First-principles data

1. Mo2Ni (101) (space group I4/mcm), 5.5 Å film: r2SCAN calculated band gap 0.00 eV